{"formula": "UOs3", "sg": "No. 221", "xc": "r2SCAN meta-GGA", "unscreened plasma frequency [eV]": 7.24, "root-mean-square Fermi velocity [×10⁵ m/s]": 6.88, "resistivity–mean free path product (ρλ) [×10⁻¹⁶ Ω m²]": 6.61}
{"formula": "Cs2EuCl4", "sg": "No. 139", "xc": "HSE06 hybrid DFT", "calculated VBM–CBM gap [eV]": 2.9}
{"formula": "BaMg6Ag4", "sg": "P-6m2", "xc": "r2SCAN meta-GGA", "bulk modulus B [GPa]": 47}
{"formula": "Ti8CO3", "sg": "No. 12", "xc": "r2SCAN meta-GGA", "interband imaginary permittivity ε″ at 3 eV": 14, "interband imaginary permittivity ε″ at 5 eV": 7.2}
{"formula": "SrNiSn2", "sg": "No. 166", "xc": "r2SCAN meta-GGA", "average volume per atom [A^3/atom]": 25}
{"formula": "V5CrAl2", "sg": "No. 139", "xc": "r2SCAN meta-GGA", "average interband contribution to Im(ε) in the 800–2500 nm range": 40}
{"formula": "Zr3NbZn4", "sg": "No. 123", "xc": "r2SCAN meta-GGA", "Fermi-level DOS projected onto Zr 4d orbitals (per eV per Zr atom)": 0.44, "Fermi-level DOS projected onto Nb 4d orbitals (per eV per Nb atom)": 0.73, "Fermi-level DOS projected onto Zn 3d orbitals (per eV per Zn atom)": 0.006}
{"formula": "NiPt2F8", "sg": "No. 12", "xc": "HSE06 hybrid DFT", "calculated VBM–CBM gap [eV]": 2.8}